[Stillinger-Weber (force field)] zinc blende ZnS, (001) biaxial strain, ε = +1.2%: E(ε) − E(0) = 1.446 meV atom⁻¹, mean biaxial stress (tension positive) = 0.971 GPa
[GFN1-xTB (tight binding)] platinum(II) sulfide (PtS) (#131), (001) biaxial strain, ε = -1.5% (remark: doubtful: it relaxed to a cell whose proportions differ from the given one's by over 8%): E(ε) − E(0) = 2.255 meV atom⁻¹, mean biaxial stress (tension positive) = -1.216 GPa